DFT results

Q: What does DFT-r2SCAN give for Y₂Au₅Zn₅ in Pmmm?
A: The second-order elastic constant C44 is 42.4 GPa, the second-order elastic constant C55 is 40.8 GPa and the second-order elastic constant C66 is 34.2 GPa.

Q: What does r2SCAN+rVV10 give for Sr11InP9 in Iba2?
A: The second-order elastic constant C44 is 33.3 GPa, the second-order elastic constant C55 is 32.1 GPa and the second-order elastic constant C66 is 32.2 GPa.

Q: What does DFT-r2SCAN give for Sc₅As₂Te₂ in Cmce?
A: The second-order elastic constant C11 is 135 GPa, the second-order elastic constant C12 is 41.9 GPa, the second-order elastic constant C13 is 42.0 GPa, the second-order elastic constant C22 is 134 GPa, the second-order elastic constant C23 is 32.5 GPa and the second-order elastic constant C33 is 135 GPa.

Q: What does r2SCAN+U give for Rb7SmFe6O2(PO4)8 in P-1?
A: The second-order elastic constant C24 is -3.1 GPa, the second-order elastic constant C25 is 8.4 GPa, the second-order elastic constant C26 is 2.1 GPa, the second-order elastic constant C34 is 3.5 GPa, the second-order elastic constant C35 is 6.5 GPa and the second-order elastic constant C36 is -4.4 GPa.

Task: estimate the r2SCAN+U result for La₂MgWO₆ in P1̄.
Answer: second-order elastic constant C44 74.6 GPa, second-order elastic constant C55 37.0 GPa, second-order elastic constant C66 52.2 GPa, second-order elastic constant C14 -26.6 GPa, second-order elastic constant C15 22.6 GPa and second-order elastic constant C16 -7.0 GPa

Task: estimate the r2SCAN+rVV10 result for C10H18BrNO4S in P21.
Answer: second-order elastic constant C44 10.8 GPa, second-order elastic constant C55 6.2 GPa, second-order elastic constant C66 6.5 GPa, second-order elastic constant C15 3.2 GPa, second-order elastic constant C25 -0.7 GPa and second-order elastic constant C35 1.4 GPa

Task: estimate the DFT-r2SCAN result for CaNi₅Al₇ in Imm2.
Answer: second-order elastic constant C11 260 GPa, second-order elastic constant C12 68.5 GPa, second-order elastic constant C13 57.5 GPa, second-order elastic constant C22 268 GPa, second-order elastic constant C23 57.5 GPa and second-order elastic constant C33 285 GPa

Task: estimate the DFT-r2SCAN result for CaPd(CO3)2 in R-3.
Answer: second-order elastic constant C15 -5.4 GPa

Task: estimate the DFT-r2SCAN result for GdFeC₂ in Amm2.
Answer: second-order elastic constant C11 206 GPa, second-order elastic constant C12 48.8 GPa, second-order elastic constant C13 74.8 GPa, second-order elastic constant C22 369 GPa, second-order elastic constant C23 127 GPa and second-order elastic constant C33 305 GPa

Task: estimate the DFT-r2SCAN result for Pt₅Zn in Cmmm.
Answer: second-order elastic constant C11 323 GPa, second-order elastic constant C12 203 GPa, second-order elastic constant C13 219 GPa, second-order elastic constant C22 323 GPa, second-order elastic constant C23 212 GPa and second-order elastic constant C33 315 GPa

Task: estimate the DFT-r2SCAN result for CaLaPd₄Ge₂ in P6̄m2.
Answer: second-order elastic constant C11 160 GPa, second-order elastic constant C12 83.7 GPa, second-order elastic constant C13 48.4 GPa, second-order elastic constant C33 85.3 GPa and second-order elastic constant C44 22.7 GPa

Q: What does DFT-r2SCAN give for AgSb5O13 in Cmcm?
A: The second-order elastic constant C44 is 47.9 GPa, the second-order elastic constant C55 is 26.0 GPa and the second-order elastic constant C66 is 41.5 GPa.

Task: estimate the DFT-r2SCAN result for MgSO₄ in F4̄3m.
Answer: second-order elastic constant C11 76.6 GPa, second-order elastic constant C12 62.9 GPa and second-order elastic constant C44 21.1 GPa

Task: estimate the r2SCAN+rVV10 result for HfGeS4 in Cmc21.
Answer: second-order elastic constant C44 16.1 GPa, second-order elastic constant C55 32.9 GPa and second-order elastic constant C66 17.8 GPa

Task: estimate the r2SCAN+rVV10 result for CaLa₂ScTe₄ in P2/m.
Answer: second-order elastic constant C46 22.2 GPa

Q: What does r2SCAN+rVV10 give for RbAg₂IBr₂ in P2₁/m?
A: The second-order elastic constant C11 is 20.2 GPa, the second-order elastic constant C12 is 12.4 GPa, the second-order elastic constant C13 is 9.6 GPa, the second-order elastic constant C22 is 34.0 GPa, the second-order elastic constant C23 is 11.1 GPa and the second-order elastic constant C33 is 16.4 GPa.

Task: estimate the DFT-r2SCAN result for CeP5 in P21/m.
Answer: second-order elastic constant C46 -13.6 GPa

Task: estimate the DFT-r2SCAN result for La₂Ni₄AlSi₃ in P4̄m2.
Answer: second-order elastic constant C11 209 GPa, second-order elastic constant C12 66.7 GPa, second-order elastic constant C13 102 GPa, second-order elastic constant C33 165 GPa, second-order elastic constant C44 73.9 GPa and second-order elastic constant C66 34.4 GPa

Q: What does DFT-r2SCAN give for NbVPd₄ in C2/m?
A: The second-order elastic constant C11 is 342 GPa, the second-order elastic constant C12 is 144 GPa, the second-order elastic constant C13 is 108 GPa, the second-order elastic constant C22 is 317 GPa, the second-order elastic constant C23 is 128 GPa and the second-order elastic constant C33 is 336 GPa.

Task: estimate the r2SCAN+U result for Ba2Sm2Fe4O11 in Cmmm.
Answer: second-order elastic constant C11 269 GPa, second-order elastic constant C12 97.0 GPa, second-order elastic constant C13 135 GPa, second-order elastic constant C22 257 GPa, second-order elastic constant C23 96.4 GPa and second-order elastic constant C33 264 GPa

Q: What does r2SCAN+rVV10 give for C13H8Br3CuN2O in Pc?
A: The second-order elastic constant C46 is 1.8 GPa.

Q: What does DFT-r2SCAN give for stannite Cu₂FeSnS₄?
A: The second-order elastic constant C11 is 101 GPa, the second-order elastic constant C12 is 69.7 GPa, the second-order elastic constant C13 is 62.4 GPa, the second-order elastic constant C33 is 97.7 GPa, the second-order elastic constant C44 is 39.8 GPa and the second-order elastic constant C66 is 46.8 GPa.

Q: What does DFT-r2SCAN give for LaRhPt in Imma?
A: The second-order elastic constant C11 is 233 GPa, the second-order elastic constant C12 is 102 GPa, the second-order elastic constant C13 is 131 GPa, the second-order elastic constant C22 is 227 GPa, the second-order elastic constant C23 is 123 GPa and the second-order elastic constant C33 is 201 GPa.

Task: estimate the DFT-r2SCAN result for ScRuGa₂ in P2₁/m.
Answer: second-order elastic constant C44 61.4 GPa, second-order elastic constant C55 40.9 GPa, second-order elastic constant C66 88.1 GPa, second-order elastic constant C15 -0.7 GPa, second-order elastic constant C25 7.3 GPa and second-order elastic constant C35 -6.6 GPa